DFT results

[PBEsol ΔSCF on r2SCAN+rVV10 geometries] OH-terminated amorphous InGaZnO4 (6.9 OH nm⁻²), Ga atom (in C2H6GaO; bonded to O and C, and to 2 O of the surface) of the adsorbed product of the step O-GaEt2* + H2O → O-GaEt(OH)* + C2H6 (earlier: GaEt3 binds at O-H and loses Et as C2H6), coverage 0.86 per nm² (remark: its lab check passed, but had no case like this; one small patch, and a learned potential made the glass; the surface is metastable, as it has a lower form; its calibration, in a metal, may not carry over; the product may have lower forms): core-level Ga 2p3/2 binding energy (from the vacuum level of the adsorbate-free surface, calibrated to one measured line) = 1121.86 eV